DFT results

- amorphous In-Ga-Zn-O (In:Ga:Zn = 2:1:2), O atom (bonded to 3 In and 1 Zn; 2.71 Å from the defect) at two interstitial H from a split H2 (charge 0; as one H on metal and a hydroxyl; the metals nearest to either H are In at 1.9 Å, Zn at 2.4 Å, Zn at 2.4 Å, Zn at 2.5 Å and Zn at 2.5 Å): HSE06 on r2SCAN geometries (remark: such values missed their lab check; a learned potential made the glass) ¹⁷O QCC (C_Q) 3.18 MHz
- underdense amorphous InGaZnO4 of density 4.75 g/cm³, O atom (bonded to 1 In and 2 Zn; 3.27 Å from the defect) at an O vacancy with one H 4.3 Å away (charge +1; as H on metal; the missing O was bonded to 2 In and 1 Ga; the metals nearest to the vacant site are Ga at 1.9 Å, In at 2.4 Å, In at 2.9 Å, Zn at 3.3 Å and Zn at 4.0 Å): DFT-r2SCAN (remark: such values missed their lab check; a learned potential made the glass) ¹⁷O QCC (C_Q) 5.82 MHz, quadrupolar asymmetry parameter η_Q 0.37
- amorphous Ga-Zn oxide (Ga:Zn = 5:1), O atom (bonded to 3 Ga; 2.59 Å from the defect) at an O vacancy holding two H (charge 0; as two H on metals; the missing O was bonded to 2 Ga and 1 Zn; nearest metals Ga at 1.7 Å, Ga at 1.9 Å, Zn at 2.0 Å, Ga at 3.0 Å and Ga at 3.2 Å): DFT-r2SCAN (remark: such values missed their lab check; a learned potential made the glass) ¹⁷O QCC (C_Q) 6.29 MHz, quadrupolar asymmetry parameter η_Q 0.28
- amorphous In-Ga-Zn oxide (In:Ga:Zn = 1:4:1), O atom (bonded to 2 Ga and 1 Zn; 2.54 Å from the defect) at an O vacancy holding one H (charge -1; as H on metal; the missing O was bonded to 3 Ga and 1 Zn; nearest metals Ga at 1.5 Å, Ga at 1.8 Å, Zn at 2.2 Å, Ga at 2.4 Å and Zn at 3.4 Å): DFT-r2SCAN (remark: such values missed their lab check; a learned potential made the glass; it may ionize in a larger cell; metals trap two of the electrons, and in HSE06 such forms are almost never as stable as charge +1) ¹⁷O QCC (C_Q) 5.69 MHz, quadrupolar asymmetry parameter η_Q 0.65
- In-Zn-O in the amorphous phase (In:Zn at. ratio 1:1), O atom (of a hydroxyl; neighbours Zn at 1.98 Å (which has 4 O), In at 2.15 Å (5 O), Zn at 2.20 Å (4 O); H at 1.004 Å; 1.0 Å from the defect) at interstitial H (charge +1; as a hydroxyl; nearest metals Zn at 2.5 Å, Zn at 2.5 Å, In at 2.6 Å, Zn at 2.9 Å and Zn at 2.9 Å): LAK on r2SCAN geometries (remark: such values missed their lab check; a learned potential made the glass) ¹⁷O QCC (C_Q) -4.39 MHz, quadrupolar asymmetry parameter η_Q 0.49
- In-Ga-O in the amorphous phase (In:Ga at. ratio 3:1), O atom (bonded to 3 In; 3.54 Å from the defect) at an O vacancy holding one H (charge -1; as H on metal; the missing O was bonded to 3 In and 1 Ga; nearest metals Ga at 1.7 Å, In at 1.9 Å, In at 2.4 Å, In at 2.5 Å and In at 3.6 Å): HSE06 on r2SCAN geometries (remark: such values missed their lab check; a learned potential made the glass; it may ionize in a larger cell; metals trap two of the electrons, and in HSE06 such forms are almost never as stable as charge +1) ¹⁷O QCC (C_Q) 5.87 MHz
- In-Ga-O in the amorphous phase (In:Ga at. ratio 1:2), O atom (bonded to 3 Ga at 1.87 to 2.15 Å), quenched structure 7, no defects: LAK on r2SCAN geometries (remark: such values missed their lab check; a learned potential made the glass) ¹⁷O QCC (C_Q) 4.18 MHz
- amorphous In-Ga-Zn-O (In:Ga:Zn = 5:1:6), O atom (bonded to 2 In and 2 Zn; 3.02 Å from the defect) at interstitial H (charge -1; as H on metal; nearest metals Zn at 1.7 Å, In at 1.9 Å, Zn at 2.2 Å, Zn at 3.3 Å and Zn at 3.3 Å): HSE06 on r2SCAN geometries (remark: such values missed their lab check; a learned potential made the glass; usually not the lowest form at this charge) ¹⁷O QCC (C_Q) -1.85 MHz
- amorphous In-Ga-Zn-O (In:Ga:Zn = 3:1:1), O atom (bonded to 3 In and 1 Ga at 2.07 to 2.57 Å), quenched structure 7, no defects: r2SCAN with semicore states (remark: such values missed their lab check; a learned potential made the glass; the sign means little, as η is near 1) ¹⁷O QCC (C_Q) 3.16 MHz
- Ga-Zn-O in the amorphous phase (Ga:Zn at. ratio 2:1), O atom (bonded to 3 Ga; 3.08 Å from the defect) at an O vacancy (charge +2; the missing O was bonded to 2 Ga and 1 Zn; nearest metals Zn at 1.8 Å, Ga at 2.1 Å, Ga at 2.6 Å, Zn at 3.0 Å and Ga at 3.3 Å): DFT-r2SCAN (remark: such values missed their lab check; a learned potential made the glass) ¹⁷O QCC (C_Q) 6.28 MHz, quadrupolar asymmetry parameter η_Q 0.51
- Ga-Zn-O in the amorphous phase (Ga:Zn at. ratio 1:5), O atom (bonded to 3 Zn at 1.89 to 1.91 Å), quenched structure 3, no defects: r2SCAN with semicore states (remark: such values missed their lab check; a learned potential made the glass) ¹⁷O QCC (C_Q) 4.73 MHz
- amorphous In-Ga oxide (In:Ga = 2:1), O atom (of a hydroxyl; neighbours In at 2.20 Å (which has 6 O), In at 2.20 Å (7 O), In at 2.48 Å (6 O); H at 0.989 Å; 0.99 Å from the defect) at interstitial H (charge +1; as a hydroxyl; nearest metals In at 2.5 Å, In at 2.6 Å, Ga at 2.6 Å, In at 3.0 Å and In at 3.3 Å): LAK on r2SCAN geometries (remark: such values missed their lab check; a learned potential made the glass) ¹⁷O QCC (C_Q) -5.39 MHz, quadrupolar asymmetry parameter η_Q 0.46
- Ga-Zn-O in the amorphous phase (Ga:Zn at. ratio 1:1), O atom (bonded to 4 Zn; 3.14 Å from the defect) at an O vacancy holding one H (charge +1; as H on metal; the missing O was bonded to 2 Ga and 1 Zn; nearest metals Ga at 1.8 Å, Zn at 2.1 Å, Ga at 2.8 Å, Zn at 2.9 Å and Ga at 3.2 Å): LAK on r2SCAN geometries (remark: such values missed their lab check; a learned potential made the glass) ¹⁷O QCC (C_Q) -3.52 MHz
- amorphous In-Ga-Zn-O (In:Ga:Zn = 2:3:1), O atom (bonded to 1 In and 2 Ga; 3.92 Å from the defect) at an O vacancy with one H 2.9 Å away (charge -1; as H on metal; the missing O was bonded to 2 In and 2 Ga; the metals nearest to the vacant site are Zn at 0.9 Å, In at 2.2 Å, In at 2.4 Å, Ga at 2.6 Å and Zn at 3.4 Å): DFT-r2SCAN (remark: such values missed their lab check; a learned potential made the glass; metals trap two of the electrons, and in HSE06 such forms are almost never as stable as charge +1) ¹⁷O QCC (C_Q) 4.54 MHz, quadrupolar asymmetry parameter η_Q 0.27
- amorphous In-Ga-Zn oxide (In:Ga:Zn = 2:1:3), O atom (bonded to 1 Ga and 2 Zn; 3.88 Å from the defect) at an O vacancy holding two H (charge +2; as one H on metal and a hydroxyl; the missing O was bonded to 3 In and 1 Zn; nearest metals In at 2.1 Å, In at 2.1 Å, Zn at 2.5 Å, In at 2.6 Å and Zn at 3.2 Å): HSE06 on r2SCAN geometries (remark: such values missed their lab check; a learned potential made the glass) ¹⁷O QCC (C_Q) 4.42 MHz
- amorphous In-Ga-Zn-O (In:Ga:Zn = 5:1:3), O atom (bonded to 2 In and 2 Zn; 3.65 Å from the defect) at interstitial H (charge +1; as a hydroxyl; nearest metals Zn at 2.3 Å, Zn at 2.4 Å, Zn at 2.6 Å, In at 2.8 Å and Zn at 3.0 Å): LAK on r2SCAN geometries (remark: such values missed their lab check; a learned potential made the glass) ¹⁷O QCC (C_Q) 4.23 MHz
- In-Zn-O in the amorphous phase (In:Zn at. ratio 1:5), O atom (of a hydroxyl; neighbours Zn at 1.96 Å (which has 3 O), Zn at 2.02 Å (4 O), Zn at 2.04 Å (4 O); H at 1.026 Å; 1.03 Å from the defect) at an O vacancy holding two H (charge +2; as one H on metal and a hydroxyl; the missing O was bonded to 4 Zn; nearest metals Zn at 1.7 Å, Zn at 2.0 Å, Zn at 2.2 Å, Zn at 2.6 Å and In at 3.1 Å): HSE06 on r2SCAN geometries (remark: such values missed their lab check; a learned potential made the glass; includes a lasting rearrangement of the glass) ¹⁷O QCC (C_Q) 3.46 MHz, quadrupolar asymmetry parameter η_Q 0.66
- non-crystalline Ga2O3, O atom (bonded to 3 Ga; 3.22 Å from the defect) at an O vacancy (charge +2; the missing O was bonded to 3 Ga; nearest metals Ga at 2.0 Å, Ga at 2.2 Å, Ga at 2.6 Å, Ga at 3.1 Å and Ga at 3.4 Å): HSE06 on r2SCAN geometries (remark: such values missed their lab check; a learned potential made the glass) ¹⁷O QCC (C_Q) 6.35 MHz
- amorphous In-Ga-Zn-O (In:Ga:Zn = 3:2:1), O atom (bonded to 2 In and 2 Zn at 1.91 to 2.28 Å), quenched structure 5, no defects: r2SCAN with semicore states (remark: such values missed their lab check; a learned potential made the glass) ¹⁷O QCC (C_Q) 2.94 MHz
- amorphous In-Ga-Zn-O (In:Ga:Zn = 4:1:1), O atom (bonded to 2 In and 2 Ga at 1.87 to 2.26 Å), quenched structure 5, no defects: LAK on r2SCAN geometries (remark: such values missed their lab check; a learned potential made the glass; the sign means little, as η is near 1) ¹⁷O QCC (C_Q) 0.84 MHz
- In-Zn-O in the amorphous phase (In:Zn at. ratio 1:2), O atom (bonded to 2 In and 1 Zn; 2.92 Å from the defect) at an O vacancy holding one H (charge -1; as H on metal; the missing O was bonded to 3 In and 1 Zn; nearest metals In at 2.2 Å, In at 2.2 Å, Zn at 2.3 Å, In at 2.3 Å and In at 3.1 Å): DFT-r2SCAN (remark: such values missed their lab check; a learned potential made the glass; it may ionize in a larger cell; metals trap two of the electrons, and in HSE06 such forms are almost never as stable as charge +1) ¹⁷O QCC (C_Q) -3.75 MHz, quadrupolar asymmetry parameter η_Q 0.73
- In-Ga-O in the amorphous phase (In:Ga at. ratio 1:5), O atom (bonded to 1 In and 2 Ga at 1.85 to 2.14 Å), quenched structure 3, no defects: r2SCAN with semicore states (remark: such values missed their lab check; a learned potential made the glass) ¹⁷O QCC (C_Q) 5.52 MHz
- non-crystalline In2O3, O atom (bonded to 3 In at 2.11 to 2.13 Å), quenched structure 6, no defects: LAK on r2SCAN geometries (remark: such values missed their lab check; a learned potential made the glass) ¹⁷O QCC (C_Q) 4.20 MHz
- amorphous In-Zn oxide (In:Zn = 5:1), O atom (bonded to 4 In; 3.87 Å from the defect) at interstitial H (charge -1; as H on metal; nearest metals Zn at 1.7 Å, In at 1.9 Å, In at 2.3 Å, In at 3.1 Å and In at 3.4 Å): HSE06 on r2SCAN geometries (remark: such values missed their lab check; a learned potential made the glass; usually not the lowest form at this charge) ¹⁷O QCC (C_Q) 2.29 MHz
- amorphous In-Ga-Zn-O (In:Ga:Zn = 10:1:1), O atom (bonded to 1 In, 1 Ga and 1 Zn; 2.99 Å from the defect) at interstitial H (charge -1; as H on metal; nearest metals In at 1.7 Å, Zn at 2.2 Å, Ga at 3.0 Å, In at 3.1 Å and In at 3.5 Å): HSE06 on r2SCAN geometries (remark: such values missed their lab check; a learned potential made the glass; usually not the lowest form at this charge; includes a lasting rearrangement of the glass; the sign means little, as η is near 1) ¹⁷O QCC (C_Q) 4.93 MHz
- Ga-Zn-O in the amorphous phase (Ga:Zn at. ratio 1:2), O atom (bonded to 4 Zn; 2.93 Å from the defect) at an O vacancy (charge +2; the missing O was bonded to 3 Zn; nearest metals Zn at 2.1 Å, Zn at 2.7 Å, Zn at 2.7 Å, Ga at 3.2 Å and Zn at 3.3 Å): HSE06 on r2SCAN geometries (remark: such values missed their lab check; a learned potential made the glass; includes a lasting rearrangement of the glass) ¹⁷O QCC (C_Q) 2.30 MHz
- amorphous In-Zn oxide (In:Zn = 2:1), O atom (bonded to 3 In; 3.96 Å from the defect) at an O vacancy with one H 4.4 Å away (charge -1; as H on metal; the missing O was bonded to 2 In and 2 Zn; the metals nearest to the vacant site are In at 1.8 Å, In at 2.0 Å, Zn at 2.2 Å, Zn at 3.2 Å and In at 3.5 Å): LAK on r2SCAN geometries (remark: such values missed their lab check; a learned potential made the glass; the structure isn't a minimum in HSE06; it may ionize in a larger cell; metals trap two of the electrons, and in HSE06 such forms are almost never as stable as charge +1) ¹⁷O QCC (C_Q) 3.79 MHz
- amorphous In-Ga-Zn oxide (In:Ga:Zn = 1:2:1), O atom (bonded to 1 Ga and 2 Zn; 2.83 Å from the defect) at an O vacancy holding one H (charge +1; as H on metal; the missing O was bonded to 1 In and 2 Ga; nearest metals Ga at 1.6 Å, Ga at 2.8 Å, In at 2.8 Å, In at 2.9 Å and Zn at 3.2 Å): LAK on r2SCAN geometries (remark: such values missed their lab check; a learned potential made the glass) ¹⁷O QCC (C_Q) 4.29 MHz
- amorphous In-Ga-Zn-O (In:Ga:Zn = 1:3:2), O atom (bonded to 3 Ga; 3.04 Å from the defect) at an O vacancy (charge 0; the missing O was bonded to 2 Ga and 1 Zn; nearest metals Ga at 1.5 Å, Ga at 1.5 Å, Zn at 2.0 Å, Ga at 2.9 Å and Zn at 3.5 Å): LAK on r2SCAN geometries (remark: such values missed their lab check; a learned potential made the glass) ¹⁷O QCC (C_Q) 5.46 MHz
- amorphous In-Ga-Zn-O (In:Ga:Zn = 1:1:4), O atom (bonded to 1 Ga and 2 Zn; 2.70 Å from the defect) at interstitial H (charge -1; as H on metal; nearest metals Zn at 1.6 Å, Zn at 1.7 Å, In at 2.9 Å, In at 2.9 Å and Zn at 3.0 Å): HSE06 on r2SCAN geometries (remark: such values missed their lab check; a learned potential made the glass; usually not the lowest form at this charge) ¹⁷O QCC (C_Q) 4.45 MHz
- amorphous In-Ga-Zn oxide (In:Ga:Zn = 1:3:6), O atom (bonded to 2 Ga and 2 Zn; 3.68 Å from the defect) at interstitial H (charge +1; as a hydroxyl; nearest metals Zn at 2.3 Å, Zn at 2.4 Å, Ga at 2.5 Å, Zn at 2.6 Å and Ga at 2.7 Å): DFT-r2SCAN (remark: such values missed their lab check; a learned potential made the glass) ¹⁷O QCC (C_Q) -3.70 MHz, quadrupolar asymmetry parameter η_Q 0.62
- In-Zn-O in the amorphous phase (In:Zn at. ratio 1:3), O atom (bonded to 1 In and 3 Zn; 2.96 Å from the defect) at an O vacancy with one H 3.5 Å away (charge -1; as H on metal; the missing O was bonded to 1 In and 3 Zn; the metals nearest to the vacant site are Zn at 1.5 Å, Zn at 2.0 Å, Zn at 2.1 Å, In at 2.1 Å and In at 3.5 Å): LAK on r2SCAN geometries (remark: such values missed their lab check; a learned potential made the glass; it may ionize in a larger cell; metals trap two of the electrons, and in HSE06 such forms are almost never as stable as charge +1) ¹⁷O QCC (C_Q) -2.51 MHz